{"compound": "RuCuAl12", "space_group": "Amm2", "system": "P = 5 GPa", "method": "GGA-PBEsol", "longest Ru bond length in the first coordination shell [Å]": 2.612, "(V − V_0)/V_0 [%]": -4.417}
{"compound": "BaSrRu2O6", "space_group": "Imm2", "method": "GGA-PBE", "longest Ru bond length in the first coordination shell [Å]": 2.027}
{"compound": "V3RuCo2Si3", "space_group": "Imm2", "system": "+2.4% (001) biaxial strain", "method": "GGA-PBEsol", "longest Ru bond length in the first coordination shell [Å]": 2.523, "lattice strain perpendicular to the (001) planes [%]": -2.188}
{"compound": "RuNbO4", "space_group": "Cmmm", "system": "[010] axis strained uniaxially by +1.2%", "method": "GGA-PBEsol", "longest Ru bond length in the first coordination shell [Å]": 2.028, "mean transverse normal strain [%]": -0.191}